Crystal & Case & Theory & Remark & Maximum Ru-O bond length within the adsorbate [Å] & Maximum Ru-C bond length within the adsorbate [Å] \\
\hline
Ru(CO)5 adsorbed on Ru(0001) precovered with 7.5 H per nm² & 1.59 nm² cell & rev-vdW-DF2 & a ligand is bound by another atom than usual; it may split as it lands & 2.35 & 2.02 \\